Computed values

Co2 Si2 Zr1 (space group I4/mmm), Mn substituting for Zr, 1 of 5 replaced by r²SCAN → cell parameter a 3.717 Å, unit-cell parameter c 9.574 Å, mean dopant-site bond length (CN = 16) 2.950 Å, ΔV/V (per-atom volumes) -0.399 %
N4 Ti3 Zr1 (space group Pmmm) by r²SCAN → cell parameter a 3.067 Å, lattice parameter b 4.349 Å, unit-cell parameter c 6.141 Å